formula  space group  case  functional  remark  result
amorphous In-Ga-Zn oxide (In:Ga:Zn = 4:2:3)  -  O atom (bonded to 3 In and 1 Zn; 2.55 Å from the defect) at an O vacancy holding two H (charge 0; as two H on metals; the missing O was bonded to 2 In and 2 Ga; nearest metals Ga at 1.7 Å, Ga at 2.2 Å, In at 2.4 Å, In at 2.4 Å and Zn at 3.6 Å)  r2SCAN  such values missed their lab check; a learned potential made the glass  ¹⁷O quadrupole coupling C_Q (eQV_zz/h) 2.58 MHz; EFG tensor asymmetry 0.80
cubic Mo  Im3̄m  vacancy-mediated jump of one Ru solute atom into an adjacent vacant Mo site, jump distance 2.73 Å, fractional displacement (0.5, 0.5, 0.5)  RPBE  not checked against measurements  energy barrier E_b 0.95 eV